Simulation summary

DFT-r2SCAN run on Pr2NiGe3 in P6/mmm finished: density = 7.19 g/cm³, energy above competing phases = -15 meV/atom, states at Fermi level = 0.40 per eV per atom
DFT-r2SCAN run on Ti6GaSn in Amm2, no spin finished: energy of formation = -0.31 eV per atom
r2SCAN+rVV10 run on K2Sn2Se3 in I2_13 finished: energy of formation = -0.85 eV per atom
DFT-r2SCAN run on TlIn5S6 in P21/m finished: net moment = 0.00 μB per atom
r2SCAN+U run on BaFeTeO6 in P312 finished: bulk modulus = 93 GPa
RPBE run on (1 3 1) CaCuGe3 surface in Cmmm (remark: on (131), N next to Ca, H to Ge) finished: energy of NH3's fragments side by side in RPBE = 0.27 eV
DFT-PBEsol run on ZrNi4In in F-43m finished: net moment = 0.00 μB per atom
DFT-r2SCAN run on MgCr2S4 (magnesium thiochromite) in Fd-3m, (1 0 0) face (remark: may be polar) finished: surface energy = 0.93 J/m²